formula	space group	theory	K0 [GPa]
tetragonal ScPt2Si2	I4/mmm	MACE-MPA-0 (machine-learned potential)	159